Computed values

## SrCa₂As₂ (P3̄m1, #164), at 600 K
r2SCAN+rVV10 results
cubic-to-harmonic force ratio in percent at classical thermal displacements: 26
percent of heat-carrying phonon scattering due to four-phonon processes: 15
Wigner coherence term as a percentage of total κL: 7

## SrCa₂WN₄ (Pmn2₁, #31)
r²SCAN results
vibrational Helmholtz energy A_vib at 50 K: 64 meV/atom
vibrational Helmholtz energy A_vib at 100 K: 61 meV/atom
vibrational Helmholtz energy A_vib at 200 K: 50 meV/atom
vibrational Helmholtz energy A_vib at 298 K: 31 meV/atom
vibrational Helmholtz energy A_vib at 600 K: -63 meV/atom
vibrational Helmholtz energy A_vib at 1000 K: -244 meV/atom

## Ba3P4O13 (P-1), electrons
HSE06 with spin–orbit coupling results
maximum PF/τ at 300 K: 2.9 ×10¹⁰ W/(m K² s)
maximum PF/τ at 600 K: 7.9 ×10¹⁰ W/(m K² s)
maximum PF/τ at 900 K: 13 ×10¹⁰ W/(m K² s)

## AgTaWO₆ (R3, #146)
r²SCAN results
stiffness matrix element C11: 205 GPa
stiffness matrix element C12: 110 GPa
stiffness matrix element C13: 99.6 GPa
stiffness matrix element C33: 237 GPa
stiffness matrix element C44: 20.0 GPa
stiffness matrix element C14: 23.4 GPa

## 4H-BaRuO3 (P63/mmc)
r²SCAN results
arithmetic mean of the phonon frequencies: 295 cm^-1
Debye temperature from the mean phonon frequency: 565 K
maximum phonon gap width Δω_max: 56 cm^-1
zero-point vibrational energy (ZPVE): 54.8 meV/atom
isochoric specific heat capacity (298 K): 0.358 J/g·K

## CuCdAlS3 (Cm)
r²SCAN results
isochoric specific heat capacity (298 K): 0.444 J/g·K

## orthorhombic perovskite PrRhO₃
r²SCAN results
frequency of the highest phonon mode: 621 cm^-1
maximum ωLO(Γ): 621 cm^-1
arithmetic mean of the phonon frequencies: 329 cm^-1
Debye temperature from the mean phonon frequency: 631 K
maximum phonon gap width Δω_max: 0 cm^-1
zero-point vibrational energy (ZPVE): 61.2 meV/atom

## Sn3Se4 (C2/m)
r2SCAN+rVV10 results
dNN(Sn–Se): 2.76 Å